DFT results

We ran PBEsol0 on In$_2$Ga$_4$P$_3$As$_3$ (#8) (remark: doubtful: it includes the strain energy of another functional's geometry) and found that its mixing enthalpy with respect to P3m1 In$_2$PAs and P3m1 Ga$_2$PAs is 7.147 meV per atom.